As₃Ga₄N (Cmmm, No. 65), P = 12 GPa
functional: DFT-PBE
longest center-to-vertex distance in the Ga coordination polyhedron: 2.724 angstrom
volume change: -11.64 %